At the HSE06+D3 level, IF$_5$ (space group Cmc2$_1$) shows a theoretical density of 3.616 g/cm3, an average nearest-neighbor distance ⟨d$_{NN}$⟩ of 1.863 Å, a unit-cell edge length c of 8.543 Å and a mean distance d$_{avg}$ of the 5 nearest atoms from the I site of 1.872 Å. When IF5 (C2/c) is measured, the density is 3.678 g/cm³ (273.15 K).
At the r²SCAN level, PbCa$_2$CuSi$_2$O$_8$ (space group P-3m1) shows a theoretical density of 5.227 g/cm3, an average nearest-neighbor distance ⟨d$_{NN}$⟩ of 1.808 Å, a lattice constant a of 5.401 Å, a unit-cell edge length c of 6.727 Å and a mean distance d$_{avg}$ of the 6 nearest atoms from the Pb site of 2.674 Å.
According to r²SCAN, Cd4Hg3S2Se5 (space group R3m) has a theoretical density of 7.909 g/cm3, an average nearest-neighbor distance ⟨d$_{NN}$⟩ of 2.807 Å, a lattice constant a of 3.998 Å, a unit-cell edge length c of 68.73 Å and a mean distance d$_{avg}$ of the 6 nearest atoms from the Hg site of 2.835 Å.
According to r²SCAN, Y2Si2O7 (space group Fd-3m) (+1% uniaxial strain along [110]) has a theoretical density of 5.141 g/cm3, an average nearest-neighbor distance ⟨d$_{NN}$⟩ of 1.896 Å, a minimum distance from Y to its nearest neighbors of 2.084 Å, a longest Y bond length in the first coordination shell of 2.087 Å and an average lateral strain of -0.252 %. When unstrained Y2Si2O7 (phase not stated) is measured, the density is 4.06 g/cm³.
According to r²SCAN, Ag$_2$MgSnS$_4$ (space group Ama2) has a theoretical density of 4.236 g/cm3, an average nearest-neighbor distance ⟨d$_{NN}$⟩ of 2.443 Å, a lattice constant a of 8.264 Å, a b of 8.223 Å, a unit-cell edge length c of 11.24 Å and a mean distance d$_{avg}$ of the 4 nearest atoms from the Mg site of 2.474 Å.
At the r²SCAN level, Cu2Ga2SeTe3 (space group Fmm2) shows a theoretical density of 5.839 g/cm3 and an average nearest-neighbor distance ⟨d$_{NN}$⟩ of 2.485 Å.
According to HSE06, AgAlPbS4 (space group C2) has a theoretical density of 4.486 g/cm3, an average nearest-neighbor distance ⟨d$_{NN}$⟩ of 2.330 Å, a lattice constant a of 7.945 Å, a b of 11.12 Å, a unit-cell edge length c of 12.47 Å and a lattice angle β of the conventional cell of 108.4 °.
At the r²SCAN level, TaW$_2$C$_2$ (space group R-3m) shows a theoretical density of 15.90 g/cm3, an average nearest-neighbor distance ⟨d$_{NN}$⟩ of 2.145 Å, a lattice constant a of 3.056 Å, a unit-cell edge length c of 22.18 Å and a mean distance d$_{avg}$ of the 3 nearest atoms from the W site of 2.127 Å.
At the r²SCAN level, La$_3$Ag$_3$Bi$_4$ (space group I-43d) shows a theoretical density of 9.275 g/cm3, an average nearest-neighbor distance ⟨d$_{NN}$⟩ of 2.997 Å, a lattice constant a of 10.41 Å and a mean distance d$_{avg}$ of the 8 nearest atoms from the Ag site of 3.052 Å.
At the PBEsol level, CoPt$_2$Al$_4$ (space group C2/m) shows a theoretical density of 9.051 g/cm3, an average nearest-neighbor distance ⟨d$_{NN}$⟩ of 2.445 Å, a lattice constant a of 13.02 Å, a b of 2.853 Å, a unit-cell edge length c of 6.230 Å and a lattice angle β of the conventional cell of 118.0 °.
At the r²SCAN level, Pd2InSn (space group P4/mmm) shows a theoretical density of 9.952 g/cm3, an average nearest-neighbor distance ⟨d$_{NN}$⟩ of 2.840 Å, a lattice constant a of 4.146 Å, a unit-cell edge length c of 8.667 Å and a mean distance d$_{avg}$ of the 12 nearest atoms from the In site of 3.078 Å.
According to r²SCAN, Nb2Ru5 (space group R-3m) has a theoretical density of 11.08 g/cm3, an average nearest-neighbor distance ⟨d$_{NN}$⟩ of 2.677 Å, a lattice constant a of 2.742 Å, a unit-cell edge length c of 47.72 Å and a mean distance d$_{avg}$ of the 12 nearest atoms from the Nb site of 2.801 Å.
According to r²SCAN, Mg$_4$Au$_3$Sn (space group R-3m) has a theoretical density of 8.964 g/cm3, an average nearest-neighbor distance ⟨d$_{NN}$⟩ of 2.802 Å, a lattice constant a of 4.710 Å, a unit-cell edge length c of 23.34 Å and a mean distance d$_{avg}$ of the 14 nearest atoms from the Sn site of 3.128 Å.
According to PBEsol, Bi$_2$Te$_3$ (space group Fdd2) has a theoretical density of 7.770 g/cm3, an average nearest-neighbor distance ⟨d$_{NN}$⟩ of 3.041 Å, a lattice constant a of 13.41 Å, a b of 14.04 Å, a unit-cell edge length c of 7.272 Å and a mean distance d$_{avg}$ of the 6 nearest atoms from the Bi site of 3.161 Å. Experiment gives Bi2Te3 (tellurobismuthite, R-3m) a density of 7.642 g/cm³.
At the PBEsol level, GdAuOSe (space group P4/nmm) shows a theoretical density of 10.44 g/cm3, an average nearest-neighbor distance ⟨d$_{NN}$⟩ of 2.529 Å, a lattice constant a of 3.929 Å, a unit-cell edge length c of 9.263 Å and a mean distance d$_{avg}$ of the 8 nearest atoms from the Au site of 2.786 Å.
According to r²SCAN, Mg$_4$SSe$_2$Te (space group I-42m) has a theoretical density of 3.203 g/cm3, an average nearest-neighbor distance ⟨d$_{NN}$⟩ of 2.532 Å, a lattice constant a of 6.007 Å, a unit-cell edge length c of 11.92 Å and a mean distance d$_{avg}$ of the 4 nearest atoms from the Mg site of 2.599 Å.
According to HSE06, NaNbWO6 (space group P-421m) has a theoretical density of 5.872 g/cm3, an average nearest-neighbor distance ⟨d$_{NN}$⟩ of 1.903 Å, a lattice constant a of 4.738 Å, a unit-cell edge length c of 9.971 Å and a mean distance d$_{avg}$ of the 6 nearest atoms from the Na site of 2.422 Å.
At the PBEsol level, DyIrInGa4 (space group P4/mmm) shows a theoretical density of 9.603 g/cm3, an average nearest-neighbor distance ⟨d$_{NN}$⟩ of 2.684 Å, a lattice constant a of 4.381 Å, a unit-cell edge length c of 6.742 Å and a mean distance d$_{avg}$ of the 14 nearest atoms from the Dy site of 3.082 Å.
At the PBEsol level, PtCu$_5$Ti$_4$ (space group P3m1) shows a theoretical density of 8.474 g/cm3, an average nearest-neighbor distance ⟨d$_{NN}$⟩ of 2.625 Å, a lattice constant a of 2.681 Å, a unit-cell edge length c of 22.16 Å and a mean distance d$_{avg}$ of the 12 nearest atoms from the Ti site of 2.751 Å.
According to r2SCAN+D3(BJ), Ti$_4$S$_5$Se$_2$Te (space group P3m1) has a theoretical density of 4.209 g/cm3, an average nearest-neighbor distance ⟨d$_{NN}$⟩ of 2.496 Å, a lattice constant a of 3.411 Å, a unit-cell edge length c of 24.95 Å and a mean distance d$_{avg}$ of the 6 nearest atoms from the Ti site of 2.514 Å.
At the PBEsol level, Ti$_2$FeRuCo$_2$Al$_2$ (space group P-4m2) shows a theoretical density of 7.151 g/cm3, an average nearest-neighbor distance ⟨d$_{NN}$⟩ of 2.509 Å, a lattice constant a of 4.114 Å, a unit-cell edge length c of 5.823 Å and a mean distance d$_{avg}$ of the 8 nearest atoms from the Ru site of 2.538 Å.
At the r²SCAN level, Cu$_2$TlAlSe$_4$ (space group Aem2) shows a theoretical density of 5.899 g/cm3, an average nearest-neighbor distance ⟨d$_{NN}$⟩ of 2.420 Å, a lattice constant a of 8.098 Å, a b of 8.085 Å and a unit-cell edge length c of 11.60 Å.
According to r²SCAN, Tl4CsH5 (space group R-3m) has a theoretical density of 7.956 g/cm3, an average nearest-neighbor distance ⟨d$_{NN}$⟩ of 2.509 Å, a lattice constant a of 3.768 Å, a unit-cell edge length c of 48.65 Å and a mean distance d$_{avg}$ of the 6 nearest atoms from the Tl site of 2.721 Å.
At the r²SCAN level, Mn$_2$Cu$_3$ (space group I4/mmm) (remark: not the ground state) shows a theoretical density of 7.689 g/cm3, an average nearest-neighbor distance ⟨d$_{NN}$⟩ of 2.547 Å, a lattice constant a of 3.026 Å, a unit-cell edge length c of 14.17 Å and a mean distance d$_{avg}$ of the 10 nearest atoms from the Cu site of 2.612 Å.
At the r²SCAN level, La4In5Te13 (space group Pbam) shows a theoretical density of 6.234 g/cm3, an average nearest-neighbor distance ⟨d$_{NN}$⟩ of 2.979 Å, a lattice constant a of 13.68 Å, a b of 24.48 Å, a unit-cell edge length c of 4.436 Å and a mean first-shell distance at the Te site of 3.145 Å.
According to r²SCAN, PbCdSn$_2$Se$_4$ (space group I4/mmm) has a theoretical density of 6.768 g/cm3, an average nearest-neighbor distance ⟨d$_{NN}$⟩ of 2.903 Å, a lattice constant a of 6.015 Å, a unit-cell edge length c of 11.84 Å and a mean distance d$_{avg}$ of the 6 nearest atoms from the Se site of 2.993 Å.
At the HSE06 level, zinc-blende SiGe (-2.4% strain applied along the [001] axis) shows a theoretical density of 3.954 g/cm3, an average nearest-neighbor distance ⟨d$_{NN}$⟩ of 2.395 Å, a minimum distance from Si to its nearest neighbors of 2.395 Å, a longest Si bond length in the first coordination shell of 2.395 Å and an average lateral strain of 0.663 %.
At the PBEsol level, cesium indium bismuth iodide (Cs2InBiI6) (space group R3) shows a theoretical density of 4.772 g/cm3, an average nearest-neighbor distance ⟨d$_{NN}$⟩ of 3.250 Å, a lattice constant a of 8.816 Å, a unit-cell edge length c of 20.95 Å and a mean distance d$_{avg}$ of the 6 nearest atoms from the Cs site of 4.042 Å.
At the r2SCAN+D3(BJ) level, Mg$_2$N (space group R-3m) shows a theoretical density of 2.305 g/cm3, an average nearest-neighbor distance ⟨d$_{NN}$⟩ of 2.107 Å, a lattice constant a of 3.176 Å, a unit-cell edge length c of 15.50 Å and a mean distance d$_{avg}$ of the 3 nearest atoms from the Mg site of 2.107 Å.
At the PBEsol level, VFeNi$_4$ (space group Cmmm) (remark: doubtful) shows a theoretical density of 8.863 g/cm3, an average nearest-neighbor distance ⟨d$_{NN}$⟩ of 2.461 Å, a lattice constant a of 3.469 Å, a b of 10.57 Å, a unit-cell edge length c of 3.491 Å and a mean distance d$_{avg}$ of the 12 nearest atoms from the Ni site of 2.472 Å.
According to r²SCAN, PbSe (space group R3m) has a theoretical density of 6.679 g/cm3, an average nearest-neighbor distance ⟨d$_{NN}$⟩ of 2.908 Å, a lattice constant a of 5.178 Å, a unit-cell edge length c of 27.58 Å and a mean distance d$_{avg}$ of the 4 nearest atoms from the Pb site of 2.973 Å. In experiments on PbSe (cubic, Fm-3m), the density is 8.15 g/cm³.
At the r2SCAN+D3(BJ) level, Zr$_2$TiS$_2$Se$_4$ (space group P3m1) shows a theoretical density of 4.813 g/cm3, an average nearest-neighbor distance ⟨d$_{NN}$⟩ of 2.602 Å, a lattice constant a of 3.672 Å, a unit-cell edge length c of 18.03 Å and a mean distance d$_{avg}$ of the 6 nearest atoms from the Zr site of 2.615 Å.